DySnF7 (P21) by r²SCAN shifted to the HSE06 gap => refractive index at 589 nm in a direction 18° from the a axis 1.45, index of refraction for b-polarized light (589 nm) 1.46, n(589 nm) at 30° from c 1.47
Pr₂ZrS₅ (Pnma) by r²SCAN shifted to the HSE06 gap => refractive index along the a axis at 589 nm 3.03, index of refraction for b-polarized light (589 nm) 3.17, real part of the refractive index for E ∥ c at 589 nm 3.01
Bi₃GaO₆ (P2₁/c) by r²SCAN shifted to the HSE06 gap => n(589 nm) at 50° from c 2.64, index of refraction for b-polarized light (589 nm) 2.66, refractive index at 589 nm in a direction 16° from the a axis 2.67
RbCdAuS₂ (Pcca) by r²SCAN+rVV10 shifted to the HSE06 gap => refractive index along the a axis at 589 nm 2.32, index of refraction for b-polarized light (589 nm) 2.36, real part of the refractive index for E ∥ c at 589 nm 2.35
Rb₂TlAsF₆ (R3) by r²SCAN shifted to the HSE06 gap => ordinary index n_o at 589 nm (E ⊥ c) 1.66, real part of the refractive index for E ∥ c at 589 nm 1.63
Ba₂La(CO₃)₃F (P2₁/m) by r²SCAN shifted to the HSE06 gap => n(589 nm) at 40° from c 1.59, index of refraction for b-polarized light (589 nm) 1.73, refractive index at 589 nm in a direction 28° from the a axis 1.74
BiGaCrO6 (P42nm) by r²SCAN shifted to the HSE06 gap => ordinary index n_o at 589 nm (E ⊥ c) 2.59, real part of the refractive index for E ∥ c at 589 nm 2.70
KBeScSe3 (Cmcm) by r²SCAN shifted to the HSE06 gap => refractive index along the a axis at 589 nm 2.66, index of refraction for b-polarized light (589 nm) 2.34, real part of the refractive index for E ∥ c at 589 nm 2.56
KNa₂BN₂ (I4/mmm) by r²SCAN shifted to the HSE06 gap => ordinary index n_o at 589 nm (E ⊥ c) 1.72, real part of the refractive index for E ∥ c at 589 nm 1.92
NiScF₆ (R3̄) by r²SCAN+U shifted to the HSE06 gap => ordinary index n_o at 589 nm (E ⊥ c) 1.62, real part of the refractive index for E ∥ c at 589 nm 1.63
LaGaOSe₂ (Pca2₁) by r²SCAN shifted to the HSE06 gap => refractive index along the a axis at 589 nm 2.56, index of refraction for b-polarized light (589 nm) 2.77, real part of the refractive index for E ∥ c at 589 nm 2.61
CsCdAsBr₆ (P312) by r²SCAN+rVV10 shifted to the HSE06 gap => ordinary index n_o at 589 nm (E ⊥ c) 2.11, real part of the refractive index for E ∥ c at 589 nm 2.08
NiP₄O₁₂ (C2/c) by r²SCAN+U shifted to the HSE06 gap => refractive index n for 589 nm light polarised nearly normal to the b–c plane 1.86, index of refraction for b-polarized light (589 nm) 2.17, n(589 nm) at 10° from c 2.34
MgHgS2 (Cm) by r²SCAN shifted to the HSE06 gap => n(589 nm) at 19° from c 2.53, index of refraction for b-polarized light (589 nm) 2.67, refractive index at 589 nm in a direction 46° from the a axis 2.70
C₁₂H₁₂F₅NO₄Ti (P1̄) by r²SCAN+rVV10 shifted to the HSE06 gap => refractive index at 589 nm in a direction 6° from the a axis 1.63, principal refractive index at 589 nm (34° from b) 1.79, n(589 nm) at 17° from c 1.84
CsNaNbF6 (P-31c) by r²SCAN shifted to the HSE06 gap => ordinary index n_o at 589 nm (E ⊥ c) 1.43, real part of the refractive index for E ∥ c at 589 nm 1.42